DFT results

Compound; Symmetry; Method; Result
Ce3BeCrS7; #173; HSE; calculated least direct gap 2.12 eV
Th2SbON; I-4m2; HSE; "calculated least direct gap 1.02 eV; calculated band gap with spin-orbit coupling 0.71 eV; calculated least direct gap with spin-orbit coupling 0.71 eV"
CuCoS2; R-3m; r²SCAN; calculated least direct gap 1.28 eV
RbAgPo; #194; HSE; "calculated least direct gap 0.46 eV; calculated band gap with spin-orbit coupling 0.00 eV"
Gd2ZrO5; #63; HSE; calculated least direct gap 5.59 eV
Rb2BaUTe4; #10; r2SCAN+rVV10; calculated least direct gap 0.67 eV
CsH2I; Pmmn; HSE; "calculated least direct gap 5.40 eV; calculated band gap with spin-orbit coupling 5.10 eV; calculated least direct gap with spin-orbit coupling 5.10 eV"
AgPdZr2F11; C2/m; HSE; calculated least direct gap 3.16 eV